Calculated properties

Within DD-RSH-CAM, substitutional ruthenium on the yttrium site (Ru_Y) in YAl₃N₄ in #8 (alloy with ordered site occupancies) is found to have a d_min(Ru–N), q = 0 of 2.00 angstrom, a distance of the Ru atom from the lattice site, charge 0 of 0.08 angstrom, a d_min(Ru–N), q = -1 of 2.08 angstrom, a distance of the Ru atom from the lattice site, charge -1 of 0.13 angstrom, a d_min(Ru–N), q = -2 of 2.10 angstrom and a distance of the Ru atom from the lattice site, charge -2 of 0.30 angstrom. Within DD-RSH-CAM, substitutional ruthenium on the aluminum site (Ru_Al) in ScAl₇N₈ in #8 (alloy with ordered site occupancy, 2a crystallographic site with 4 adjacent nitrogen atoms, 1.91 Å away on average) is found to have a d_min(Ru–N), q = 0 of 2.00 angstrom, a distance of the Ru atom from the lattice site, charge 0 of 0.33 angstrom, a d_min(Ru–N), q = -1 of 2.12 angstrom, a distance of the Ru atom from the lattice site, charge -1 of 0.08 angstrom, a d_min(Ru–N), q = -2 of 2.24 angstrom and a distance of the Ru atom from the lattice site, charge -2 of 0.25 angstrom. Substitutional ruthenium on the aluminum site (Ru_Al) in GaAl₇N₈ in #8 (alloy with ordered site occupancy, 4b crystallographic site with 4 adjacent nitrogen atoms, 1.89 Å away on average) was studied in r2SCAN, where its d_min(Ru–N), q = +3 equals 1.87 angstrom, its distance of the Ru atom from the lattice site, charge +3 equals 0.06 angstrom, its d_min(Ru–N), q = +2 equals 1.88 angstrom, its distance of the Ru atom from the lattice site, charge +2 equals 0.12 angstrom, its d_min(Ru–N), q = +1 equals 1.95 angstrom and its distance of the Ru atom from the lattice site, charge +1 equals 0.15 angstrom. Substitutional ruthenium on the aluminum site (Ru_Al) in wurtzite AlN in #186 was studied in r2SCAN (remark: this charge state isn't settled), where its d_min(Ru–N), q = -1 equals 2.12 angstrom and its distance of the Ru atom from the lattice site, charge -1 equals 0.24 angstrom.